Computed values

r2SCAN with HSE06 band edges run on Ni3Ge on SiGe(110) finished: Schottky barrier height for electrons = 0.641 eV, Schottky barrier height for holes = 0.393 eV
r2SCAN+rVV10 run on LuPd(100) on a LaCuO2(11-20) substrate finished: shortest interatomic distance across the interface = 2.01 Å, dipole-induced potential shift at the interface = 1.81 eV